V2PdPtGe2 (Pmc21) by r²SCAN (remark: not the ground state) → density of states within about 0.4 eV of the Fermi level 0.663 states/eV per atom, spin polarisation near the Fermi level 20.72 %, largest spin moment on one atom 1.530 μB
Al6Cu (I4/mmm), (001) biaxial strain, ε = -2.25% by GGA-PBEsol → volume 15.0 Å³ per atom
Pd2Si3Ge (Pn-3m) by MACE-MPA-0 (machine-learned potential) → volume 17.1 Å³ per atom
Cs3Rb3Bi2 (P3m1), +1.6% biaxial strain in the (0001) plane by LDA → density of states within about 0.2 eV of the Fermi level 0.800 states/eV per atom
ZnMn3Ge2 (P6/mmm) by HSE → density of states within about 0.2 eV of the Fermi level 0.298 states/eV per atom, spin polarisation near the Fermi level -9.72 %, largest spin moment on one atom 3.128 μB
CrInAl2 (I4/mmm) by PBEsol+SOC → density of states within about 0.4 eV of the Fermi level 0.396 states/eV per atom, largest spin moment on one atom 2.153 μB, largest orbital moment on one atom, in size 0.002 μB
AlCuAgMn (F-43m), (001)-plane biaxial strain: +2%, cell clamped out of plane by PBEsol+DMFT → largest lasting moment of a d shell in the paramagnet 3.558 μB, largest instantaneous moment of a d shell 3.682 μB
CrSiO3 (Pmma), spins 120° spiral by HSE → largest spin moment on one atom 3.658 μB, energy relative to the parallel start -49.15 meV per Cr atom